According to r2SCAN meta-GGA, AgZn₁₅ [P-6m2, hexagonal] has an absorption of a small sphere in water (400 to 700 nm) of 4.8 μm²/μm³ and an absorption of a small sphere in water (700 to 1350 nm) of 2.8 μm²/μm³.
According to r²SCAN+rVV10, C₄H₃O₂N₂I [P2₁, monoclinic] has an electrons per atom (filled shells, N 2p) of 3.5, a band centre from the valence band top (filled shells, N 2p) of -6.03 eV, an electrons per atom (filled shells, I 5p) of 4.9 and a band centre from the valence band top (filled shells, I 5p) of -1.69 eV.
According to r2SCAN meta-GGA, Ba₂TbRuO₆ [Fm-3m, cubic] has an electron density of states mass of 1.5 m_e, an effective density of conduction states at 300 K of 4.6e+19 per cm³, a distance to the next conduction band of its spin of 0.51 eV, a hole mass of 2.7 m_e, a hole density of states mass of 3.4 m_e and an effective density of valence states at 300 K of 1.6e+20 per cm³.
At the r2SCAN meta-GGA level, BaCu6Si2 [P4/mmm] shows a field gradient Vzz (Ba) of -5.98 ×10²¹ V/m², a field gradient's asymmetry (Ba) of 0.00, a quadrupole coupling size (Ba) of 34.1 MHz, a highest NQR line (Ba) of 17.1 MHz, a field gradient Vzz (Si) of 1.06 ×10²¹ V/m² and a field gradient's asymmetry (Si) of 0.00.
According to r2SCAN meta-GGA, TiNbGeC [P-6m2, hexagonal] has a volume of 13.8 Å³/atom.
According to r2SCAN meta-GGA, Hf₂ZrPd₄Sb₄ [I-42m, tetragonal] has a hole mass (in the ab plane) of 0.57 m_e and a hole mass (along c) of 0.68 m_e.
At the HSE06 hybrid DFT level, RbMgPdCl₆ [C2, monoclinic] shows a sizes of the largest moments within atomic spheres (Pd) of 0.55 μB and a sizes of the largest moments within atomic spheres (Cl) of 0.14 μB.
According to r2SCAN meta-GGA, RuTa2(P2O7)3 [P21/c] has an energy above hull of 2 meV/atom, a cohesive energy of 5.79 eV/atom, a density of 4.11 g/cm³ and a formation energy with spin-orbit coupling of -2.386 eV/atom.
At the r2SCAN meta-GGA level, Zr6GaC4 [Cmcm] shows an elastic constant (C44) of 106 GPa, an elastic constant (C55) of 134 GPa and an elastic constant (C66) of 150 GPa.
At the r2SCAN meta-GGA level, CaNi12B6 [R-3m] shows a quadrupole coupling size (B) of 0.596 MHz and a highest NQR line (B) of 0.303 MHz.
At the r²SCAN+rVV10 level, Ba2MgP2 [Ibam] shows an electron density of states mass of 0.43 m_e, an effective density of conduction states at 300 K of 7.1e+18 per cm³, a distance to the next conduction band of 0.21 eV, a hole mass of 0.47 m_e, a hole density of states mass of 0.50 m_e and an effective density of valence states at 300 K of 8.8e+18 per cm³.
At the r2SCAN meta-GGA level, Ta₃Fe₂Ru [P4/mmm, tetragonal] shows a permittivity at 633 nm (ε1) of 6.3 and a permittivity at 633 nm (ε2) of 27.